{"compound": "(110) LaCoPdSb2 surface", "space_group": "P4/nmm, No. 129", "system": "6.8 Å thick", "method": "r2SCAN+rVV10", "density of states within about 0.2 eV of the Fermi level [states/eV per atom]": 0.733}
{"compound": "Ti2NbSi6", "space_group": "C222", "system": "neutral H interstitial, 36-atom cell, from the pure elements", "method": "DFT (PBEsol)", "formation energy [eV]": 0.03}
{"compound": "Pt2GeSn", "space_group": "Pmmn", "method": "DFT (LDA)", "density of states within about 0.2 eV of the Fermi level [states/eV per atom]": 0.388}
{"compound": "(110) TiNbPdZn surface", "space_group": "P4mm, No. 99", "system": "4.0 Å thick", "method": "vdW-DF-cx", "work function [eV]": 3.74}
{"compound": "SnSi7", "space_group": "Pmm2, No. 25", "system": "P at the Si position (site 4 of 7), site fraction 1/28", "method": "DFT (r2SCAN)", "remark": "doubtful", "substitution energy [eV]": 0.40}
{"compound": "TiSbTe", "space_group": "Immm, No. 71", "method": "r2SCAN-L", "remark": "doubtful: it includes the strain energy of another functional's geometry", "formation energy [eV/atom]": -0.55}
{"compound": "LaAg3Sb2", "space_group": "P-3m1, No. 164", "system": "neutral La-on-Ag antisite (6-fold site), 36 atoms per supercell", "method": "MS2", "remark": "doubtful: the moment doesn't fit the electron count, so bands are partly filled on this k-mesh", "net spin moment of the cell [μB]": 1.004, "largest spin moment on one atom [μB]": 0.132}
{"compound": "La2Ni9Si", "space_group": "Cmmm, No. 65", "system": "neutral Ni monovacancy (site 2 of 4), vs. pure elements, 36 atoms/cell", "method": "DFT (PBEsol)", "formation energy [eV]": 1.79}